Computed values

| Crystal | Space group | System | Theory | Remark | Magnetic moment [Bohr magnetons per atom] |
|---|---|---|---|---|---|
| MnFe$_{8}$Pt$_{2}$Pd | Amm2, no. 38 | - | PBEsol | not the ground state | 2.1 |
| Ru$_{2}$Ir$_{9}$Co | P4/mmm, no. 123 | biaxial ε$_{∥}$ = +1%, (100) plane | optPBE-vdW | doubtful | 0.1 |
| Mn3WO6 | R-3 | -1.5% uniaxial strain along [11-20] | rSCAN | not the ground state | 1.5 |
| Y2TiPd6 | P6/mmm | on the lattice of Y2TiCu6 | HSE06 | - | 0.1 |
| FeSi-type CrGe | - | uniaxially strained by -0.75% along [111] | N12 | - | 0.3 |
| MgMnSn | P4/nmm, no. 129 | AFM, alternating (100) planes | v2-sregTM | - | 0.0 |
| Fe5CoNi | R3m | - | PBEsol | doubtful | 0.3 |
| PuGe$_{2}$ | C2/c, no. 15 | under uniaxial strain of +2.25% in the [001] direction, other dimensions fixed | r2SCAN | - | 0.0 |
| Cr$_{3}$Au | Pm$\bar{3}$n, no. 223 | lattice fixed to that of V$_{3}$Au | PBEsol | - | 0.0 |
| Fe$_{13}$Ga$_{3}$ | Amm2, no. 38 | at 10 GPa | WC | - | 1.7 |
| MgFeIr | Imma | spins parallel | LDA | - | 0.6 |
| Eu$_{2}$SiN$_{2}$O$_{2}$ | P$\bar{3}$m1, no. 164 | at 2 GPa | r2SCAN | - | 1.7 |
| Co$_{3}$Cu$_{2}$Pd$_{2}$Ni | P$\bar{4}$m2, no. 115 | - | r2SCAN | - | 0.9 |
| MnRu$_{4}$Pb$_{3}$ | I4/mmm, no. 139 | - | optB88-vdW | - | 0.0 |
| BaNiS$_{2}$O$_{8}$ | R$\bar{3}$, no. 148 | - | HSE06 | - | 0.2 |
| MnAl | P4/mmm, no. 123 | UUD spin structure | WC | - | 0.3 |